Q: What does optB86b-vdW give for the Re_{Mn} defect in MnFeSi₂ (space group Fm-3m, #225) (1/8 substitution)?
A: The density of electronic states g(E) within roughly 0.4 eV on either side of the Fermi level is 0.722 states/eV per atom.

Task: estimate the r2SCAN meta-GGA result for C substituting for P in YCo2SiP (space group I4mm) (1 in 5) (remark: doubtful: this method may have relaxed the cell to another structure than the given one).
Answer: density of electronic states g(E) within roughly 0.4 eV on either side of the Fermi level 0.457 states/eV per atom, spin polarization near the Fermi level 16.21 %, M_tot per cell 6.63 μ_B and maximum atom-resolved spin moment 0.829 μ_B

Q: What does vdW-DF3-opt1 give for YPdGe₂ (space group C2/m, #12)?
A: The density of electronic states g(E) within roughly 0.4 eV on either side of the Fermi level is 0.355 states/eV per atom.

Task: estimate the r²SCAN+rVV10 result for Be₁₇Zr₂ (space group R-3m, #166).
Answer: density of electronic states g(E) within roughly 0.4 eV on either side of the Fermi level 0.153 states/eV per atom